| formula | system | method | remark | internuclear distance of the carbon-hydrogen bond [Å] | r(C-C) [Å] | height above the topmost non-hydrogen atom of the adsorbate-free surface [Å] |
|---|---|---|---|---|---|---|
| α-cristobalite SiO2(101) with 4.9 single silanols per nm² | C atom (in C8H21HfN2O2; bonded to 3 H and C; one of 2 alike) of the adsorbed product of the step O-Hf(NEtMe)3* + glycol → O-Hf(NEtMe)2(OCH2CH2OH)* + HNEtMe (earlier: Hf(NEtMe)4 binds at O-H and loses NEtMe as HNEtMe), coverage 0.61 per nm² | r2SCAN+rVV10 | the product may have lower forms | 1.09 | 1.52 | 1.7 |